Simulation summary

Within PBEsol, a (110)-oriented surface of Co4GaSc5 [P4/mmm] (4.4 Å thick film) is found to have a specific surface energy of 1.6 J/m².